DFT results

Crystal; Symmetry; Case; Functional; Remark; Result; measured
InGaAlN3; P21; (100) surface, 4.9 Å film; revPBE+D3(BJ); doubtful: it includes the strain energy of another functional's geometry; surface energy per unit area 2.17 J m-2; -
MoSi2-type TaNi₂; -; (110) surface plane, 11.2 Å film; PBE; -; D(E) averaged from about 0.2 eV below to about 0.2 eV above E_F 0.583 states/eV per atom; -
Li₈Se₃S; Pm3̄m, cubic; -; PBEsol; -; "mass density 2.658 g/cm3; mean nearest-neighbour distance 2.513 Å; cell parameter a 5.874 Å; average nearest-neighbor distance around Se (CN = 8) 2.559 Å; average nearest-neighbor distance around S (CN = 8) 2.498 Å"; -
Al₄Se₃S; P3m1, trigonal; neutral vacant aluminum site (site 2 of 4), 32-atom cell; r2SCAN+D3(BJ); doubtful: the moment doesn't fit the electron count, so bands are partly filled on this k-mesh; "total spin magnetic moment of the cell 0.556 Bohr magnetons; largest atomic spin magnetic moment 0.033 Bohr magnetons"; -
Y₃Sc₂AlN₆; P3m1, trigonal; -; MACE-MPA-0 (machine-learned potential); -; bulk modulus B 187 GPa; -
rutile (TiO₂); -; (001) surface plane, 5.8 Å film; Buckingham (force field); -; surface energy per unit area 2.33 J m-2; TiO2 (rutile, P42/mnm): mean surface energy 2.2 J/m² (calorimetry)
TaVO₅; P2₁/m, monoclinic; nanosheet, 1 layer; PBEsol; -; calculated min. direct gap 2.173 eV; -
ScInAlN₃; P3m1, trigonal; (112̄0) surface plane, 6.2 Å film; PBEsol; -; "mean nearest-neighbour distance 2.013 Å; slab thickness d between the centres of the outermost atoms 4.888 Å; min. internuclear distance 1.900 Å"; -